an O vacancy holding one H in amorphous In-Ga-Sn-Zn oxide (In:Ga:Sn:Zn = 2:1:1:2), mean over sites, Fermi level at the conduction band minimum, against ½O2 and ½H2 by DFT-HSE06 (remark: a learned potential made the glass; not checked against measurements; some of its traps are shallow in r2SCAN, and may ionise in a larger cell; at some sites another trap is over 1 eV lower) -> ΔE_f (charge -1) 4.58 eV
short-circuited metal/ferroelectric/metal stack of wurtzite Al0.67Sc0.33N (0001) on Pt(111), topped by Pd(111), 8 cation planes thick, ordered alloy with zigzag chains of the rarer cation, fcc Pt and fcc Pd strained to fit the film, abrupt single-domain model, polarized away from the top interface by HSE06 band edges on the r2SCAN+rVV10 line-up (remark: this method missed its lab check) -> electron Schottky barrier height with polarization pointing away from the interface 2.39 eV, electron barrier height for polarization directed toward the interface 2.49 eV, hole SBH at the interface on the tail side of the polarization vector 1.82 eV, Φ_p (P pointing toward the interface) 1.72 eV
bilayer of GaSe-type Ga2SeTe (Se-Ga-Ga-Te from the bottom) in AbbA BaaB stacking, sites labeled bottom to top, uppercase for anions and lowercase for cations by optB86b-vdW (remark: not checked against measurements; sensitive to the choice of valence shells) -> distance from the top atomic plane of the lower layer to the bottom atomic plane of the upper layer 3.348 Å
orthorhombic titanium monosilicide (TiSi) (space group Pnma), Ru impurity, chemical potentials bounded by the elemental phases or spontaneous vacancy formation, competing compounds not considered by optB86b-vdW on r2SCAN geometries (remark: not checked against measurements) -> Ti-rich equilibrium activation enthalpy of interstitial diffusion, with its most stable site as the zero of energy 4.49 eV, Si-rich equilibrium activation enthalpy of interstitial diffusion, with its most stable site as the zero of energy 4.54 eV
monoclinic HfO2 (space group P21/c), Te on O's site, charge +1, spin 1/2, on the O site with 3 Hf at a mean 2.08 Å, about C1 symmetry, nucleus: Te with 2 O at 2.43 to 2.63 Å and 4 Hf at 2.58 to 2.93 Å, part of the defect and with the most spin by PBEsol on HSE06 geometries (remark: this charge is never the stable one; the isotropic part lacks core polarization; in a test radical the isotropic part was over 25% off the all-electron value) -> ¹²⁵Te isotropic hyperfine parameter a -88.6 MHz, anisotropic ¹²⁵Te hyperfine constant b (A∥ = a + 2b) -663 MHz
C vacancy with added H near the interface of nitrided SiO2 on the polar faces of 4H-SiC, 4H-SiC (0001) Si-face/SiO2 after nitridation, interface 1, 3.8 Å into the 4H-SiC by DFT-HSE06 (remark: one site in one model) -> total spin magnetization in charge state +2 1 μB, shortest interatomic distance from the H atom to a bonded neighbour, Si, charge state +2 1.560 Å, IAO-based partial atomic charge on H at total charge +2 -0.17 e, maximum Hirshfeld spin moment on a single atom (Si), charge state +2 0.22 μB
low-cristobalite SiO2(101) (single-silanol coverage: 4.9 nm⁻²), loss peak (mostly the O-H stretch of weakly hydrogen-bonded OH bonded to Hf) in the infrared difference spectrum (after less before, reacting groups only, field normal to the surface, 20 cm-1 line width) of the step O-Hf(C5H5)(OH)2* + H2O → O-Hf(OH)3* + CpH (earlier: HfCp(NMe2)3 binds at O-H and loses NMe2 as HNMe2, then H2O replaces the grafted group's NMe2 with OH, releasing HNMe2 (twice)), lateral cell size 1.6 nm² by r2SCAN+rVV10 (remark: not checked against measurements; the product may have lower forms) -> loss of infrared intensity per cell, expressed as that of a single line of equal height 32 km/mol
Ir (space group Fm-3m), cleavage through a sheet of interstitial F in the (111) plane, 3.91 F per nm² or 1 per 4 primitive cells of the plane, neutral cell, cut between atomic planes 2.22 Å apart, with F on the relaxed surface after cleaving by DFT-r2SCAN (remark: r2SCAN probably overstates the clean faces' magnetism) -> WF (of the face with F) 6.9 eV
bare zinc-blende ZnS(110), surface Zn atom (bonded to 3 S, and to N of the adsorbate; 0.2 Å below the adsorbate-free surface's top heavy atom) beside intact adsorbed pyridine, adsorbed at an areal density of 0.82/nm² by r2SCAN ΔSCF on r2SCAN+rVV10 geometries (remark: its lab check passed, but had no case like this; its calibration, in a metal, may not carry over) -> E_B(Zn 2p3/2) (adsorbate-free surface E_vac = 0, calibrated to one experimental line) 1027.04 eV
cubic molybdenum (Mo) (space group Im-3m), random substitution of molybdenum by gallium, defect-to-lattice-site ratio 12.0:100, frozen ions, orientationally averaged by LDA + Kubo-Greenwood on PBEsol geometries -> residual resistivity ρ_0 80.1 μΩ·cm, residual resistivity per unit defect concentration 6.7 μΩ cm per % of sites
α-SnO (space group P4/nmm), vacancy of O next to interstitial H, charge +1, atom: Sn with 3 O at 2.16 to 2.20 Å, 2.3 Å from the defect by HSE06 ΔSCF on r2SCAN geometries (remark: such values missed their lab check, which had only other elements; the H fills the vacancy) -> Sn 3d core-electron binding energy shift (ΔCEBE) relative to the pristine lattice 0.21 eV
pristine Ag(111), ordered monolayer of the amine C4H11N (R-NH2 → RNH2*, R = butyl), 4.63 molecules/nm², 1 per cell by optB88-vdW on rev-vdW-DF2 geometries (remark: this kind of calculation missed its lab check; such changes were mostly too negative; noisy by about 0.05 eV) -> work function shift ΔΦ on coating -2.36 eV
H-terminated Si(110) (apart from the reaction site), band of the wag of SiH2 bonded to C and Ge (mixed with the rock of CH3 bonded to Si; Si-C stretch of CH3 bonded to Si; one mode per cell) at the reacting site after the step SiH3CH3(g) → SiH2CH3* + H* (at two bonded surface atoms (bare Ge and bare Ge)), lateral cell size 1.3 nm² by r2SCAN+rVV10 (remark: not checked against measurements; the product may have lower forms) -> IR intensity per cell with the field normal to the surface 4.4 km/mol
amorphous indium gallium zinc oxide with an atomic ratio of In:Ga:Zn = 1:1:4, O atom (bonded to 1 Ga and 2 Zn; 2.98 Å from the defect) at an O vacancy (charge 0; the missing O was bonded to 2 Ga and 2 Zn; nearest metals Ga at 1.5 Å, Ga at 1.6 Å, Zn at 2.5 Å, Zn at 2.8 Å and Zn at 3.3 Å) by LAK on r2SCAN geometries (remark: such values missed their lab check; a learned potential made the glass; includes a lasting rearrangement of the glass; the sign means little, as η is near 1) -> nuclear quadrupole coupling constant C_Q of ¹⁷O 3.93 MHz
aqueous conversion of [Ru(C2H7NO)2(H2O)2]²⁺ (octahedral, singlet, ligand bound by 2 alcohol OH and 2 amine N, protonated at coordinated alcohol O ×2) to [Ru(C2H7NO)2(H2O)4]²⁺ (octahedral, singlet, ligand bound by 2 amine N, protonated at alcohol O ×2), balanced by liquid water; ligand, in any protonation state: ethanolamine by PBE0-D3(BJ)/SMD//B3LYP-D4 with no outer waters (remark: not checked against measurements) -> standard Gibbs free energy change at 25 °C 35.2 kJ/mol
amorphous indium gallium zinc oxide with an atomic ratio of In:Ga:Zn = 10:1:1, O atom (bonded to 3 In at 2.05 to 2.12 Å), sample 6, generated by quenching, no defect introduced by r2SCAN with semicore states (remark: such values missed their lab check; a learned potential made the glass) -> nuclear quadrupole coupling constant C_Q of ¹⁷O 4.41 MHz
CH3CHOH adsorbed on Ru(0001) precovered with 2.9 tmm per nm², 1.02 nm² cell, tmm: trimethylenemethane by RPBE//rev-vdW-DF2 (remark: the same calculation in rev-vdW-DF2 missed its lab check on clean surfaces) -> E_form (ref. CH4(g), H2O(g), H2(g)) 4.12 eV, E_ads − E_ads(clean surface), positive if weaker 1.65 eV
monoclinic IGZO (InGaZnO4) (space group P2/m), Sn at the Ga position neighboring a Zn vacancy, ordered-cation model, N↑ − N↓ equivalent to 1 μB at q = 0 and 0 μB at q = -1 by HISS (remark: one charge is never the lowest (negative U); from an extrapolated curve; such barriers missed their lab check, and real ones can be far lower) -> ΔE_b for hole capture, q = -1 (classical, from potential energy curves along the configuration coordinate) 0.01 eV
O-vacancy–2F complex near the interface of an amorphous SiO2 overlayer on monolayer MoS2, a-SiO2 side of interface 1, d = 1.8 Å by HSE06+D3(BJ) (remark: one site in one model; not checked against measurements) -> passivation energy relative to molecular F2, E_F at mid-gap of single-layer MoS2, negative when exothermic -10.22 eV, passivation reaction energy (negative if exothermic) from 2 HF, releasing H2 (Fermi level at mid-gap of monolayer MoS2) -4.41 eV
clean germanium (001) 2×1 surface under an equibiaxial in-plane strain of −3.0%, neutral N atom on Ge's site, 1.20 nm² slab cell by rev-vdW-DF2//r2SCAN+rVV10 (remark: r2SCAN+rVV10 missed its lab check; its electronic state is in doubt; may include the trapping of the dopant's carrier) -> segregation energy from layer 9 to layer 3 (between dimer rows), negative if favorable 0.03 eV
tetragonal P42/nmc HfO2 with Ca and Mo substituting 3.12% and 3.12% of the cations, respectively, 0 GPa, Hf30CaMoO64 quasirandom supercell, single configuration by r2SCAN+rVV10 (remark: not checked against measurements) -> average high-frequency dielectric constant ε_∞ 4.78
short-circuited Mo(110)/HfO2(001)/Mo(110) capacitor with a polar Pca2_1 film, 8 cation planes thick, bcc Mo strained to fit the film, abrupt single-domain model, polarization counted from cubic fluorite, with 1/2 O removed for each outermost cation at its top interface, polarized away from the top interface by HSE06 band edges on the r2SCAN+rVV10 line-up (remark: this method missed its lab check) -> electron Schottky barrier height with polarization pointing away from the interface 2.13 eV, electron barrier height for polarization directed toward the interface 2.92 eV, hole SBH at the interface on the tail side of the polarization vector 4.04 eV, Φ_p (P pointing toward the interface) 3.25 eV
amorphous In-Zn oxide (In:Zn = 2:1), O atom (neighbours Zn at 1.90 Å (which has 4 O), Zn at 1.93 Å (4 O), Zn at 1.97 Å (3 O), Zn at 1.98 Å (4 O); 2.95 Å from the defect) at interstitial H (charge -1; as H on metal; nearest metals Zn at 1.6 Å, Zn at 1.8 Å, Zn at 2.9 Å, In at 2.9 Å and In at 3.1 Å) by DFT-r2SCAN (remark: such values missed their lab check; a learned potential made the glass; usually not the lowest form at this charge) -> nuclear quadrupole coupling constant C_Q of ¹⁷O 1.13 MHz, EFG asymmetry parameter η 0.49
monoclinic polymorph of Hf0.5Zr0.5O2 (space group P21/c), on a (101) polar-phase template at -1% epitaxial strain, in its own energetically favored orientation, one Hf16Zr16O64 quasirandom configuration by HSE06 on r2SCAN+rVV10 geometries (remark: not checked against measurements; the monoclinic phase is strongly distorted) -> energy difference from the polar Pca2_1 film, E − E_film(Pca2_1) 17.7 meV per formula unit